Computed values

At the PBEsol on r2SCAN+rVV10 geometries level, an unsupported 6-cation-layer Hf0.5Zr0.5O2 (111) slab cleaved from the monoclinic P21/c phase (Hf and Zr in alternate planes, bare, doped with 1 Ti for Hf per 49 Å² cell, dopants in the second cation layer) (remark: the same calculation in r2SCAN+rVV10 missed its lab check) shows a segregation energy from the film's middle (negative if favorable) of -0.142 eV per Ti.
According to B3LYP-D4/C-PCM, the first transition state of Ge-O bond breaking in the wet etching of GeO2 by aqueous OH⁻ (cluster model Ge(OGeH3)2(OH)-OGeH3) (3 further explicit waters, etchant at 1 mol/L, associative path; at this point: Ge-O forms and 2 H transfers) has a Ge-O distance (bond to the leaving group) of 1.781 Å, a magnitude of the imaginary frequency of 61 cm-1, a Ge-O distance (forming bond) of 2.308 Å and an angle between the forming bond and the bond to the leaving group of 83 degrees.
At the r2SCAN+rVV10 level, polar orthorhombic HfO2 (No. 29) with La on 6.25% of cation sites, filling adjacent cation planes perpendicular to the b axis one after another, and compensating vacancies on 1.56% of O sites (Hf30La2O63 supercell, cell shape and volume relaxed to zero stress) shows an effective coordination number of La of 6.8, a mean bond length of La of 2.401 Å, an effective coordination number of Hf of 6.6, a mean bond length of Hf of 2.129 Å, an effective coordination number of O of 3.3 and a mean bond length of O of 2.134 Å.
According to r2SCAN+rVV10, yttrium-doped wurtzite ZnO (12.5% of the cation sites) with 6.25% compensating cation vacancies (zero stress, one Zn39Y6O48 special quasirandom structure (SQS)) has an effective coordination number of Zn of 3.9, a mean bond length of Zn of 1.968 Å, an effective coordination number of Y of 4.5, a mean bond length of Y of 2.203 Å, an effective coordination number of O of 3.6 and a mean bond length of O of 1.986 Å.
According to transition-state theory on r2SCAN+rVV10, a single Mg adatom on Si(100)-(2×1), with one OH and one H on each dimer, and every OH on the same side of the row (remark: this method missed its lab check on barriers; the adatom is only metastable, as it can react with the surface; the search for paths was incomplete; may depend on the cell and k-mesh; the prefactor is assumed, and may be tenfold off) has a rate per path of hopping in the second easiest direction (25 °C) of 0.55 s⁻¹, a rate per path of hopping in the second easiest direction (100 °C) of 290 s⁻¹, a rate per path of hopping in the second easiest direction (250 °C) of 400000 s⁻¹ and a rate per path of hopping in the second easiest direction (400 °C) of 2.3e+07 s⁻¹.
According to RPBE//rev-vdW-DF2, SiH2I2(ads) → SiHI2(ads) + H(ads) on Si-terminated tetragonal WSi2(112), CH-precovered at 6.4 nm⁻² (A = 1.24 nm²) (remark: the surface itself rearranges; the layer rearranges into a higher form than its reference, and a lower one may exist; the saddle is mainly another motion than the bond's breaking; the reactant is unbound in this method, so this means little) has an activation barrier from the adsorbed reactant of 0.73 eV.
At the r2SCAN meta-GGA level, Si substituting for Ti at the (113) twin boundary in C54 TiSi2 (substituting for Ti 0.5 Å from the boundary plane, one antisite atom per 0.72 nm², with a the shortest axis and c the longest) (remark: not checked against measurements) shows a segregation energy from a substitutional site in bulk TiSi2 (negative if bound) of -1.07 eV.
According to LAK with a full core hole on r2SCAN geometries, an O atom (neighbours In at 2.09 Å (which has 5 O), In at 2.18 Å (6 O), In at 2.22 Å (6 O), In at 2.27 Å (6 O)) in In2O3 in the amorphous phase (defect-free, melt-quenched sample 7, broadened by 1 eV, energy scale aligned to the experimental peak of ZnO) (remark: such values missed their lab check; a learned potential made the glass) has an onset of the O K-edge absorption (where the cross-section reaches 0.25 Mb) of 531.73 eV, a centroid of the O K-edge absorption (over 528 to 548 eV) of 537.86 eV, a peak energy of the O K-edge absorption (1st of 3 peaks) of 533.4 eV, a peak energy of the O K-edge absorption (2nd of 3 peaks) of 536.9 eV and a peak energy of the O K-edge absorption (3rd of 3 peaks) of 538.5 eV.
At the HISS level, Ga replacing Si near the interface of Si3N4 on the polar Al0.25Ga0.75N surfaces (5.0 Å into the amorphous Si3N4 from interface 2, the N face, (000-1), of Al0.25Ga0.75N against Si3N4, at a site bonded to 4 N, Fermi level at the VBM of Al0.25Ga0.75N, against α-Ga and Si) (remark: one site in one model; a hybrid's energy for a metal is a doubtful reference; not checked against measurements) shows a formation energy (charge 0) of 2.16 eV and a formation energy (charge -1) of 4.88 eV.
At the rev-vdW-DF2 level, the band of the antisymmetric Hf-O stretch of O bonded to three Hf (mixed with the symmetric Hf-O stretch of OH bonded to two Hf; the 3rd highest in wavenumber of 3 such; one mode per cell) at the reacting site after the step O-H* + HfCl4 → O-HfCl3* + HCl on hydroxylated monoclinic HfO2(001), with 7.6 bridging OH per nm² (1.1 nm² cell) (remark: not checked against measurements; the product may have lower forms; less sure, as it couples to atoms that were held) shows an infrared intensity (per cell, field normal to the surface) of 0.7 km/mol.
According to HSE06 hybrid DFT, Pd on Al's site in wurtzite AlN (P63mc) (charge 0, spin 3/2, about C3v symmetry) has a net spin on all the Al atoms of 0.11 electrons, a net spin on all the N atoms of 1.47 electrons and a net spin on all the Pd atoms of 1.43 electrons.
According to harmonic transition-state theory on rev-vdW-DF2, the decomposition of surface-bound CH3CHCHC to surface-bound CH3CCHC and hydrogen adatom on Ir(100) (remark: this method missed its lab check on barriers) has a log10 of the forward rate constant in s⁻¹ (200 °C) of 7.5, a log10 of the forward rate constant in s⁻¹ (300 °C) of 8.4, a log10 of the forward rate constant in s⁻¹ (400 °C) of 9.0 and a log10 of the backward rate constant in s⁻¹ (300 °C, per site at unit coverages) of 5.7.
According to r2SCAN+rVV10, wurtzite ZnO alloyed with Li and Sc at 8.33% and 8.33% of the cation sites, respectively (zero stress, one Zn40Li4Sc4O48 special quasirandom structure (SQS)) has a mean bond length of Sc of 1.998 Å.
At the r2SCAN+rVV10 level, a surface O atom (bonded to H and Si, and to Sc of the adsorbate; 0.2 Å above the adsorbate-free surface's top heavy atom) beside intact adsorbed Sc(MeCp)3 on α-cristobalite SiO2(101) with 4.9 single silanols per nm² (coverage 0.61 per nm²) (remark: partly dissociated, with a bond stretched by over 18%) shows a bond length O-H of 0.97 Å, a bond length O-Si of 1.65 Å and a bond length O-Sc (to the adsorbate) of 2.34 Å.
At the ωB97M-V/SMD//B3LYP-D4 level, Ge–O bond cleavage in Ge(OH)-OGeOH (a cluster model of GeO) by H2O2 in aqueous solution with the reagent's O–O bond left intact (3 additional explicit water molecules, 1 M etchant, associative mechanism) (remark: this method missed its lab check; the change with temperature is unreliable) shows a Gibbs energy barrier at 80 °C (largest rise from the reactants or any minimum reached first, even off the path) of 46.6 kJ/mol and a log10 of the Eyring rate per bond in s⁻¹ (80 °C, 1 mol/L of etchant) of 6.0.
According to DD-RSH-CAM, Pt_Bi in rhombohedral Bi2Se3 has a distance from the Pt atom to its nearest neighbour, Se (charge +1) of 2.52 Å, a displacement of the Pt atom from the lattice site (charge +1) of 0.34 Å, a distance from the Pt atom to its nearest neighbour, Se (charge -1) of 2.48 Å and a displacement of the Pt atom from the lattice site (charge -1) of 0.32 Å.
At the G0W0@ωB97X-D3(BJ)//ωB97X-D3(BJ) level, gaseous Co(acac)3 (name: tris(acetylacetonato)cobalt) (remark: not checked against measurements) shows a binding energy of occupied level 7 (counted from the highest, with levels of like energy grouped) of 10.7 eV, a binding energy of occupied level 8 (counted from the highest, with levels of like energy grouped) of 10.9 eV, a binding energy of occupied level 9 (counted from the highest, with levels of like energy grouped) of 11.8 eV, a binding energy of occupied level 10 (counted from the highest, with levels of like energy grouped) of 12.3 eV, a binding energy of occupied level 11 (counted from the highest, with levels of like energy grouped) of 12.7 eV and a binding energy of occupied level 12 (counted from the highest, with levels of like energy grouped) of 12.7 eV.
At the r2SCAN+rVV10 level, a surface C atom (bonded to 3 C, and to C of the adsorbate; 0.1 Å above the adsorbate-free surface's top heavy atom; one of 2 alike) beside reacted acetylacetone (enol) (split into C5H7O2 (on C) and H (on C)) on symmetrically dimerized bare diamond(100)(2×1) surface (areal coverage of 0.99 per square nanometer) (remark: other products may be lower) shows a shortest bond length C-C of 1.52 Å, a longest bond length C-C of 1.62 Å and a bond length C-C (to the adsorbate) of 1.51 Å.
According to PBEsol with a finer k-mesh on r2SCAN+rVV10 geometries, a shorted capacitor of wurtzite Al0.67Sc0.33N (0001) between Mo(110) electrodes (8 cation planes thick, ordered alloy with zigzag chains of the rarer cation, bcc Mo strained to fit the film, single domain, with Ti in place of the metal of the electrode's first plane at its top interface, at the bottom electrode) (remark: the same calculation in r2SCAN+rVV10 missed its lab check; an interface reacted; includes any change in the interface's bonding) has a change in the electron barrier on polarization switching (pointing away from the electrode minus toward it) of -0.38 eV.
At the r2SCAN meta-GGA level, a Zn atom (bonded to 3 O; to 4 O without the defect; 2.48 Å from the defect) at an O vacancy holding two H (charge +2; as one H on metal and a hydroxyl; the missing O was bonded to 3 In and 1 Zn; nearest metals In at 2.1 Å, In at 2.2 Å, Zn at 2.7 Å, In at 2.7 Å and Zn at 2.9 Å) in amorphous In-Ga-Zn oxide (In:Ga:Zn = 3:1:1) (remark: not checked against measurements; a learned potential made the glass; without the cell's charged background, about 0.2 eV higher per unit of positive charge; with the core hole its sign may differ) shows an initial-state Zn 1s binding-energy shift (relative to its element's mean in the defect-free film) of 0.94 eV and an initial-state Zn 1s binding-energy shift (relative to the same atom without the defect) of 0.96 eV.
According to r2SCAN meta-GGA, a Ga atom (bonded to 4 O; 2.77 Å from the defect) at interstitial H (charge +1; as a hydroxyl; nearest metals Ga at 2.4 Å, Zn at 2.5 Å, Zn at 2.6 Å, Ga at 2.8 Å and Ga at 3.1 Å) in amorphous Ga-Zn mixed oxide with a molar Ga-to-Zn ratio of 2:1 (remark: not checked against measurements; a learned potential made the glass; without the cell's charged background, about 0.2 eV higher per unit of positive charge; with the core hole its sign may differ) has an initial-state Ga 1s binding-energy shift (relative to its element's mean in the defect-free film) of 0.48 eV and an initial-state Ga 1s binding-energy shift (relative to the same atom without the defect) of 0.06 eV.
At the DD-r2SCAN + one-dimensional multiphonon theory with HSE06 coupling level, C_La in hexagonal La2O3 (P-3m1, trigonal) (M_tot = 2 μ_B at q = +3, M_tot = 1 μ_B at q = +2) (remark: the same atoms are lower as another defect; the host also self-traps holes; such values missed their lab check badly, and real capture can be far faster) shows a direct multiphonon capture cross-section at 300 K (hole capture at charge +2) of 3e-18 cm².
At the DD-PBE0 level, an O vacancy in amorphous In-Sn-Zn oxide (In:Sn:Zn = 1:1:1) (remark: a learned potential made the glass; not checked against measurements; leaves out sites that trap nothing; some of its traps are shallow in r2SCAN, and may ionise in a larger cell) shows a standard deviation over sites of the transition level (+2/0) of 0.43 eV, a standard deviation over sites of the transition level (+2/0, after any downhill hop at each charge) of 0.35 eV and a standard deviation over sites of the transition level (+2/0, with both charges kept at one site) of 0.33 eV.
At the HSE06 on r2SCAN geometries level, a Zn atom (bonded to 5 O at 1.93 to 2.26 Å) in amorphous multicomponent oxide with In, Ga and Zn cations in a mole ratio of 2:1:1 (quenched structure 8, no defects) (remark: such values missed their lab check; a learned potential made the glass) shows a quadrupole coupling C_Q of ⁶⁷Zn of 29.9 MHz.